amorphous HfO2 with 6.7 OH per nm², Hf atom (in Cl2HHfO; bonded to O and 2 Cl, and to 2 O of the surface) of the adsorbed product of the step O-HfCl3* + H2O → O-HfCl2(OH)* + HCl (earlier: HfCl4 binds at O-H and loses Cl as HCl), coverage 0.84 per nm² by HSE06 ΔSCF on r2SCAN+rVV10 geometries (remark: its lab check passed, but had no case like this; one small patch, and a learned potential made the glass; its calibration, in a metal, may not carry over; the product may have lower forms; less sure for a transition metal in a compound) -> Hf 4f7/2 BE (vs. E_vac of the adsorbate-free surface, one-point calibration to experiment) 21.27 eV